First-principles data

Task: estimate the DFT (r2SCAN) result for an O atom (bonded to 1 In and 2 Ga; 3.04 Å from the defect) at an O vacancy (charge +2; the missing O was bonded to 1 In and 2 Ga; nearest metals Ga at 1.9 Å, Ga at 2.0 Å, In at 2.6 Å, In at 3.0 Å and Zn at 3.5 Å) in InGaZnO4 (amorphous, low density, 5.24 g/cm³) (remark: such values missed their lab check; a learned potential made the glass).
Answer: quadrupole coupling C_Q of ¹⁷O 6.13 MHz and field-gradient asymmetry η 0.29